DFT results

Al4Co2TaTi [P4mm], neutral Ti-on-Ta antisite defect, periodic cell with 32 atoms by vdW-DF -> DOS near EF (about ±0.4 eV) 0.716 states/eV per atom